When magnesium platinum oxide (MgPtO3) (R3c) is calculated with BEEF-vdW, the me* is 1.87 m_e. We ran HSE06 on Be2HgZnTe4 (P3m1) and found that its me* is 0.16 m_e. We ran rev-vdW-DF2 on NiPt3O8 (P-3m1) and found that its me* is 1.83 m_e. When Pb4CdS3Se2 (I4mm) is calculated with TASK, the me* is 0.22 m_e. When BeCN2 (I-4m2) is calculated with MGGAC, the me* is 0.74 m_e. When magnesium tantalum vanadium oxide (MgTaVO6) (Cm) is calculated with PBEsol (remark: doubtful), the me* is 2.39 m_e. When SrMg5Se5S (Cm) is calculated with LDA, the me* is 0.15 m_e. We ran rev-vdW-DF2 on WMoS2Te2 (Pm) (remark: doubtful) and found that its me* is 0.52 m_e. When CdSn2O2Br2 (C2/m) is calculated with r²SCAN+rVV10, the me* is 0.44 m_e. When InGeS3 (P-31m) is calculated with HISS, the me* is 0.22 m_e. We ran r2SCAN on ordered K0.5Na1.5O (Imma) and found that its me* is 0.37 m_e. When SnGeSe2S2 (P1) is calculated with LDA (remark: doubtful), the me* is 0.64 m_e.